Formula	Symmetry	System	Theory	Remark	Ballistic conductance normalised to width [G₀/nm]	Sharvin conductance per unit cross section G_Sh/A [×10¹⁵ S/m²]	Ratio of ballistic conductance per cross-sectional area to that of the bulk	Ratio of electrical conductivity to that of the bulk for a common constant relaxation time	Percentage of ballistic conductance carried by majority-spin electrons [%]
AlMo3	Pm-3n	free-standing (100) slab, 0.43 nm thick,, 3-atomic-layer film at 300 K, mixed Al–Mo termination at each surface, current flow along the less conducting <100> direction in the film plane	r2SCAN	not checked against measurements; magnetic here, unlike the bulk, perhaps spuriously; functionals differ widely on its moments	3.76	0.673	1.17	0.933	47